First-principles data

The (1 1 0) surface of BiInPd<sub>2</sub>Ti<sub>2</sub> [I-42d] (4.4 Å slab) was studied in MS1, where its work function φ equals 4.00 eV.
Within r2SCAN, the (1 1 0) surface of IrMgSc<sub>2</sub> [Fm-3m] (11.7 Å slab) is found to have a work function φ of 4.04 eV.
Within MS1, the (1 0 0) surface of Ni<sub>2</sub>SbSn [Pmmn] (11.9 Å slab) is found to have a work function φ of 4.62 eV.
Within HISS, the (10-10) surface of Au<sub>6</sub>GeSr [R-3m] (9.9 Å slab) is found to have a work function φ of 4.30 eV.
The (1 0 0) surface of La<sub>2</sub>Pd<sub>2</sub>Sn [P4/mbm] (15.6 Å slab) was studied in r2SCAN, where its work function φ equals 2.61 eV.
A neutral vacancy on the tellurium sublattice (VTe) (next to 1 Hf and 2 Ti) in a sheet of Hf<sub>2</sub>Se<sub>2</sub>Te<sub>4</sub>Ti (27 atoms/cell) was studied in v2-sregTM, where its work function φ equals 4.79 eV.
Within HISS, a neutral Hf-on-V antisite in a sheet of HfTiV2Se8 (36-atom cell) (remark: doubtful: this k-mesh is coarse for a metal) is found to have a work function φ of 6.13 eV.
Within TASK, a film, in (101) orientation, of AgAs<sub>2</sub>Sc (≈11-Å-thick layer with the outermost Ag substituted by Li, indices in the ordered crystal's lattice basis) is found to have a work function φ of 2.54 eV.
The (10-10) surface of NbWMn4 [P-3m1] (4.1 Å film) was studied in PBEsol (remark: doubtful), where its work function φ equals 4.37 eV.
Within HSE06, the (10-10) surface of AuGa<sub>3</sub>Ge<sub>2</sub>La<sub>3</sub> [P-62m] (12.6 Å slab) is found to have a work function φ of 2.60 eV.
The (1 0 0) surface of Co<sub>3</sub>Ta [I4/mmm] (5.4 Å slab) was studied in HSE06, where its work function φ equals 4.12 eV.
Within r2SCAN, a film, in (100) orientation, of GeRu<sub>2</sub>Ta (≈8-Å-thick layer with the outermost Ru substituted by Cu, indices in the ordered crystal's lattice basis) is found to have a work function φ of 4.41 eV.
Within HSE12s, the (1 0 0) surface of Fe<sub>2</sub>LuSi<sub>2</sub> [I4/mmm] (7.7 Å slab) (remark: doubtful) is found to have a work function φ of 4.32 eV.
The (11-20) surface of Al<sub>2</sub>Sr [P6/mmm] (9.3 Å slab) was studied in PBEsol, where its work function φ equals 3.70 eV.
A 2D sheet of Hf<sub>4</sub>STe<sub>9</sub>Zr [Cm] (2 layers thick) was studied in LDA, where its work function φ equals 5.04 eV.
The (1 1 0) surface of Ca<sub>3</sub>Pd<sub>4</sub>Zr [P4/mmm] (4.8 Å slab) was studied in HISS, where its work function φ equals 2.97 eV.
Within vdW-DF3-opt2, the (1 1 0) surface of AuCuPt<sub>4</sub> [P4/mmm] (7.8 Å slab) is found to have a work function φ of 5.76 eV.
Within r2SCAN, the (11-20) surface of Al<sub>2</sub>Au<sub>2</sub>BaMg [P-3m1] (9.0 Å slab) is found to have a work function φ of 3.49 eV.
Within HSE06, the (11-20) surface of Al<sub>2</sub>Cu<sub>3</sub>Pt<sub>2</sub> [R3m] (6.9 Å slab) is found to have a work function φ of 4.55 eV.
The (100) surface of Ti3Ge2 [P4/mbm] (13.5 Å film) was studied in PBEsol, where its work function φ equals 3.97 eV.
The (1 0 1) surface of MoV<sub>8</sub> [I4/mmm] (8.5 Å slab) was studied in r²SCAN+SOC, where its work function φ equals 3.88 eV.
Within optB88-vdW, the (100) surface of LaTaGe [P4/nmm] (6.1 Å film) is found to have a work function φ of 2.97 eV.
The (1 0 0) surface of LuSn<sub>2</sub>Zn [P4/nmm] (8.5 Å slab) was studied in LDA, where its work function φ equals 4.19 eV.
Within r2SCAN, the (1 0 0) surface of Cu<sub>6</sub>MnPt<sub>2</sub> [C2/m] (10.5 Å slab) (remark: not the ground state) is found to have a work function φ of 4.28 eV.
The (10-10) surface of Hf2NiAsP [P63/mmc] (6.5 Å film) was studied in HSE06, where its work function φ equals 3.99 eV.
Within HSE06, the (1 0 0) surface of InNi<sub>2</sub>Te [Pbcm] (7.9 Å slab) is found to have a work function φ of 4.44 eV.
The (1 0 1) surface of Te<sub>4</sub>Ti<sub>5</sub> [I4/m] (6.9 Å slab) was studied in HSE06, where its work function φ equals 3.69 eV.
The (100) surface of Mg4PtCu [I422] (9.6 Å film) was studied in optB88-vdW, where its work function φ equals 3.55 eV.
Within PBEsol, the (1 1 0) surface of CoCu<sub>2</sub>Ni<sub>3</sub> [P4mm] (7.0 Å slab) is found to have a work function φ of 4.88 eV.
A film, in (10-10) orientation, of CsMo<sub>3</sub>Te<sub>3</sub> (approximately 9 Å thick, with K on the outermost Cs sites) was studied in LDA (remark: doubtful), where its work function φ equals 3.37 eV.
Within r²SCAN+rVV10, the (11-20) surface of Ag<sub>2</sub>AuPt [R-3m] (8.4 Å slab) is found to have a work function φ of 4.55 eV.
Within PBEsol, the (1 0 0) surface of Ge<sub>3</sub>Sn [P2/m] (slab thickness 13.6 Å, H-passivated) (remark: doubtful: a label or description may not fit the structure that was computed) is found to have a work function φ of 4.37 eV.